formula	symmetry	functional	remark	result
CrRuRh4	C2/m	r2SCAN meta-GGA	-	site-projected magnetic moment of Cr 2.66 μ_B; site-projected magnetic moment of Ru -0.34 μ_B
Sc2SnN	R-3m	r2SCAN meta-GGA	-	average Sc Bader charge 1.59 e; average Sn Bader charge -1.13 e; average N Bader charge -2.05 e
C13H15N3O2	P-1	HSE06 hybrid DFT	-	calculated direct band gap 3.39 eV; calculated E_gap with SO coupling 3.35 eV
NbCo2Rh	P4/mmm	r2SCAN meta-GGA	-	Fermi-level DOS projected onto Nb 4d orbitals (per eV per Nb atom) 0.21; Fermi-level DOS projected onto Co 3d orbitals (per eV per Co atom) 0.95; Fermi-level DOS projected onto Rh 4d orbitals (per eV per Rh atom) 0.27
CdHf(BO3)2	R-3	r2SCAN meta-GGA	-	mean Bader atomic volume of cadmium 14.2 Å^3; mean Bader atomic volume of hafnium 9.9 Å^3; mean Bader atomic volume of boron 1.5 Å^3; mean Bader atomic volume of oxygen 13.6 Å^3
KGe2SbBr8	P-1	r2SCAN+rVV10	-	heat of formation -0.8 eV atom⁻¹
C15H11Cl2NOS	P-1	r2SCAN+rVV10	-	N 2p electron count per atom (filled states) 3.3; occupied N 2p band center relative to the valence band maximum -5.71 eV; S 3p electron count per atom (filled states) 4.0; occupied S 3p band center relative to the valence band maximum -2.22 eV; Cl 3p electron count per atom (filled states) 5.1; occupied Cl 3p band center relative to the valence band maximum -3.30 eV
MnPd4	I4/m	r2SCAN meta-GGA	metallic, and in good metals electrons carry most of the heat	carrier thermal conductivity LσT at 300 K calculated with PBEsol 28 W/m·K; Pugh ratio (K/G) 3.08; longitudinal sound velocity vL 4.71 km/s; transverse sound velocity 2.24 km/s; Debye velocity 2.52 km/s; Debye temperature θD 305 K; minimum lattice thermal conductivity 0.84 W/m·K
BaAuGa2Sn	Imm2	r2SCAN meta-GGA	-	Fermi-level DOS projected onto Ba 5d orbitals (per eV per Ba atom) 0.34; Fermi-level DOS projected onto Au 5d orbitals (per eV per Au atom) 0.085; Fermi-level DOS projected onto Ga 4s orbitals (per eV per Ga atom) 0.062; Fermi-level DOS projected onto Ga 4p orbitals (per eV per Ga atom) 0.34; Fermi-level DOS projected onto Sn 5s orbitals (per eV per Sn atom) 0.058; Fermi-level DOS projected onto Sn 5p orbitals (per eV per Sn atom) 0.31
Ti3Si	I-4	r2SCAN meta-GGA	-	shear modulus μ 65.4 GPa; tensile modulus 168 GPa; Poisson ratio (ν) 0.28; theoretical density 4.38 g/cm3; bulk modulus B 130 GPa; A^U 0.24
Y2Pt4AgGe3	P-4m2	r2SCAN meta-GGA	-	resistivity–mean free path product along the worst axis 23.0 ×10⁻¹⁶ Ω m²
C7H16NPSi	P21/m	HSE06 hybrid DFT	-	calculated electronic band gap 3.8 eV